Computed values

| Compound | Symmetry | Case | Method | Result |
|---|---|---|---|---|
| Ba2Ca6Zn3Ag | I4mm | - | hybrid DFT (HSE06) | ΔE_f -0.13 eV atom⁻¹ |
| GaGeTe | C2/m | +2.25% uniaxial strain along [100] | BEEF-vdW | calculated band gap 0.00 eV |
| B2NiY | Amm2, No. 38 | - | hybrid DFT (HSE06) | bulk modulus 135 GPa |
| ordered Al0.25Sc0.25In0.5N | P2/m, No. 10 | - | PET-OMAD-S (machine-learned potential) | bulk modulus 202 GPa |